DFT results

LaCrO3 (space group Pnma) by r2SCAN+U => lowest optical vibration at Γ in either order 71 cm⁻¹, spin-phonon shift at Γ 24 cm⁻¹
Rb2NiF5 (space group P4/mmm) by r2SCAN+U => lowest optical vibration at Γ in either order 73 cm⁻¹, spin-phonon shift at Γ 37 cm⁻¹
Li<sub>2</sub>CrMoO<sub>4</sub> (space group Imma) by r2SCAN+U => lowest optical vibration at Γ in either order -50 cm⁻¹
NiMnF6 (space group R-3) by r2SCAN+U => lowest optical vibration at Γ in either order 144 cm⁻¹, spin-phonon shift at Γ 5 cm⁻¹
monoclinic NaMnO<sub>2</sub> by r2SCAN+U => lowest optical vibration at Γ in either order 174 cm⁻¹, spin-phonon shift at Γ 11 cm⁻¹
MgCrMoO<sub>4</sub> (space group P4<sub>1</sub>22) by r2SCAN+U => lowest optical vibration at Γ in either order 126 cm⁻¹, spin-phonon shift at Γ 65 cm⁻¹